DFT results

Tersoff (force field) run on 6H-silicon carbide (P63mc, #186) finished: relative energy E_rel (reference: Cm structure) = -646.2 meV/atom
PBE run on wurtzite SiGe (P63mc, #186) finished: relative energy E_rel (reference: Cm structure) = 21.90 meV/atom
SevenNet-0 (machine-learned potential) run on MgZnO2 (P3m1, #156) finished: relative energy E_rel (reference: Cm structure) = -2.35 meV/atom
PBE run on SiSn (P63mc) finished: relative energy E_rel (reference: Cm structure) = 30.39 meV/atom